Computed values

Compound  Symmetry  Theory  Enthalpy of formation [eV atom⁻¹]  measured
Ba$_{4}$HfMn$_{3}$O$_{32}$P$_{8}$  C2/m  r2SCAN+U  -2.77  -
ThNF  R-3m  r2SCAN+rVV10  -3.15  -
CrSi2-type niobium digermanide  -  r2SCAN-L  -0.27  formation enthalpy = -20.8 kcal/mol, or -0.301 eV/atom (298 K)
Lu$_{2}$Si$_{4}$Ta$_{2}$Ti  Pnma  r2SCAN  -0.81  -
C$_{5}$MoZr$_{4}$  R$\bar{3}$m  r2SCAN  -0.78  -
Ga$_{2}$Pt$_{3}$Zn  P4/mmm  r2SCAN  -0.55  -
Mo$_{2}$O$_{11}$V$_{2}$  P2$_{1}$/m  r2SCAN+rVV10  -2.26  -
PdPt17S36  P2/m  HSE06+D3  -0.41  -
HoNi6Pt24Pb  P4/mmm  r2SCAN  -0.20  -
TlTaF8  C2/c  r2SCAN+rVV10  -2.87  -
Fe$_{3}$Ge$_{4}$Mn  R3  r2SCAN  0.06  -
Ag$_{3}$FS  P1  r2SCAN+rVV10  -0.57  -
ordered Rb$_{0.5}$Na$_{0.5}$DyO$_{2}$  P6$_{3}$mc  r2SCAN  -2.99  -
GaPt$_{2}$  Fm$\bar{3}$m  r2SCAN  -0.56  -
In$_{3}$N$_{10}$Zr$_{9}$  R$\bar{3}$m  r2SCAN  -1.61  -
FeLiO$_{4}$V  Imma  r2SCAN+U  -2.16  -